DFT results

PET-MAD-S 1.6 (machine-learned potential) predicts that trigonal Au2Cu2Sn3Bi (P3m1) (remark: without LO-TO splitting) has a highest Γ-point phonon frequency of 203 1/cm.